{"compound": "ordered Ge2.5Si1.5C3", "space_group": "P1, triclinic", "method": "PBEsol+D3(BJ)", "D(E) averaged from about 0.4 eV below to about 0.4 eV above E_F [states/eV per atom]": 0.109}
{"compound": "Ca-Ag-Al compound Ca3Ag2Al9", "space_group": "C2/m, monoclinic", "system": "Sn(Al) defect (8-fold site), 1 in every 18 substituted", "method": "r2SCAN+SOC", "D(E) averaged from about 0.4 eV below to about 0.4 eV above E_F [states/eV per atom]": 0.278}
{"compound": "ordered Hf0.375Zr0.625N", "space_group": "P-1, triclinic", "method": "N12", "D(E) averaged from about 0.4 eV below to about 0.4 eV above E_F [states/eV per atom]": 0.317}
{"compound": "zirconium titanium niobium nitride (Zr2Ti4NbN7)", "space_group": "R-3m, rhombohedral", "system": "Sn(Ti) defect (site 2 of 2), doped with 25% tin", "method": "r2SCAN meta-GGA", "D(E) averaged from about 0.4 eV below to about 0.4 eV above E_F [states/eV per atom]": 0.293}
{"compound": "barium sulfide (Ba2S)", "space_group": "P4/nmm, tetragonal", "method": "rev-vdW-DF2", "D(E) averaged from about 0.4 eV below to about 0.4 eV above E_F [states/eV per atom]": 0.820}
{"compound": "cerium ruthenium silicide (CeRuSi3)", "space_group": "I4mm, tetragonal", "system": "Pd(Ru) defect, 1 in every 5 substituted", "method": "DFT (PBEsol)", "D(E) averaged from about 0.4 eV below to about 0.4 eV above E_F [states/eV per atom]": 1.765}
{"compound": "cubic Laves phase NbCr2", "method": "HSEsol", "D(E) averaged from about 0.4 eV below to about 0.4 eV above E_F [states/eV per atom]": 0.664}
{"compound": "Ti-Pt-Zn compound Ti2Pt3Zn2", "space_group": "R-3m, rhombohedral", "method": "r2SCAN meta-GGA", "D(E) averaged from about 0.4 eV below to about 0.4 eV above E_F [states/eV per atom]": 0.507}
{"compound": "Cu-Al compound CuAl3", "space_group": "I4/mmm, tetragonal", "system": "Hg(Al) defect (site 1 of 2), 1 in every 24 substituted", "method": "DFT-LDA", "D(E) averaged from about 0.4 eV below to about 0.4 eV above E_F [states/eV per atom]": 0.357}
{"compound": "AlB2-type zirconium boride", "method": "v2-sregTM", "D(E) averaged from about 0.4 eV below to about 0.4 eV above E_F [states/eV per atom]": 0.102}
{"compound": "Ge5Si4C", "space_group": "Cm", "system": "neutral Si vacancy (site 3 of 4), 30-atom cell", "method": "r2SCAN meta-GGA", "D(E) averaged from about 0.4 eV below to about 0.4 eV above E_F [states/eV per atom]": 0.260}
{"compound": "yttrium cobalt phosphide (Y2Co12P7)", "space_group": "P-6, hexagonal", "method": "r2SCAN+rVV10", "D(E) averaged from about 0.4 eV below to about 0.4 eV above E_F [states/eV per atom]": 0.425, "spin polarization near the Fermi level [%]": 12.25, "maximum atom-resolved spin moment [Bohr magnetons]": 1.447}